DFT results

crystal & space group & system & theory & remark & workfunction [eV] \\
\hline
tetragonal Au$_{3}$Ni$_{4}$ & I4/mmm & (100) facet, 5.5 Å film & r²SCAN & doubtful & 4.74 \\
monoclinic Ag$_{5}$Au$_{7}$ & C2/m & (010) facet, 13.0 Å film & r2SCAN+D3(BJ)+SOC & - & 4.72 \\
MoTaSe$_{4}$ & - & neutral tantalum-on-molybdenum antisite (Ta$_{\mathrm{Mo}}$) in a sheet, 36-atom cell & PBEsol & - & 5.47 \\
AcPtI & - & neutral Ac vacancy in a sheet, 24-atom cell & r²SCAN & doubtful & 4.83 \\
half-Heusler GaLiSi & - & (110) facet, 4.1 Å film & LDA & - & 3.70 \\
Zn$_{5}$Au$_{2}$Co & - & slab model of the (100) surface, about 8 Å thick (on the ordered crystal's own axes), with Pt for the outermost Au & PBEsol & - & 4.60 \\
tetragonal Zn$_{4}$Pd$_{5}$Zr & P4/mmm & (101) facet, 11.8 Å film & r²SCAN & - & 4.18 \\
hexagonal Zn$_{6}$Zr$_{2}$Sc & P6/mmm & (10$\bar{1}$0) facet, 6.4 Å film & vdW-DF2 & - & 4.57 \\